Calculated properties

| crystal | symmetry | functional | average Bader charge of Ni [e] | average Bader charge of S [e] | average Bader charge of O [e] |
|---|---|---|---|---|---|
| Ni(SO4)2 | C2/m | r²SCAN+U+rVV10 | 1.56 | 4.00 | -1.19 |